Formula; Symmetry; Functional; Result
CrMnSc; Amm2, #38; r²SCAN; enthalpy of formation -0.03 eV per atom
CaRu2; Cmcm, #63; r²SCAN; "PDOS(E_F) of calcium 3d orbitals per eV per atom of Ca 0.20; PDOS(E_F) of ruthenium 4d orbitals per eV per atom of Ru 1.33"
Nb4SbS8; P63/mmc; r²SCAN; "imaginary dielectric function ε_2 (interband only) at 0.5 eV 2.2; imaginary dielectric function ε_2 (interband only) at 0.75 eV 4.5; imaginary dielectric function ε_2 (interband only) at 1 eV 5.6; imaginary dielectric function ε_2 (interband only) at 1.25 eV 4.3; imaginary dielectric function ε_2 (interband only) at 1.5 eV 5.1; imaginary dielectric function ε_2 (interband only) at 2 eV 7.9"
SrCaBi; P4/nmm; r2SCAN+rVV10; average volume per atom 35.4 Å3/atom
ordered In0.5Ga0.5Sn3; P4/mmm, #123; r²SCAN; enthalpy of formation 0.21 eV per atom
B2InPt7; C222, #21; r²SCAN; "elastic stiffness C55 142 GPa; elastic stiffness C66 59.2 GPa"
AgMgZnZr; F-43m, #216; r²SCAN; electronic DOS at the Fermi energy 0.41 per eV per atom
Fe3MnO24P6Sn2; R3, #146; HSE; calculated VBM–CBM gap 1.24 eV
Co3PPa; I4mm, #107; r²SCAN; N(E_F) including spin-orbit coupling 0.54 per eV per atom
AgRu5Sc6; Immm, #71; r²SCAN; electronic DOS at the Fermi energy 0.55 per eV per atom
Ir2Zr; I4_1/amd, #141; r²SCAN; "unscreened free-carrier plasma energy ħω_p 4.87 eV; lowest of the three principal unscreened plasma energies 2.82 eV; lowest volume plasmon energy E_p 13.91 eV; opaque-surface solar absorptance α_sol 42 %; visible light transmittance of a 10 nm film 16 %; bandwidth of hyperbolic dispersion 0.00 eV"
Al3Mg2MnS8; R-3m, #166; r²SCAN; "avg. Bader vol. (Mg) 6.3 Å^3; avg. Bader vol. (Mn) 10.3 Å^3; avg. Bader vol. (Al) 4.7 Å^3; avg. Bader vol. (S) 28.6 Å^3"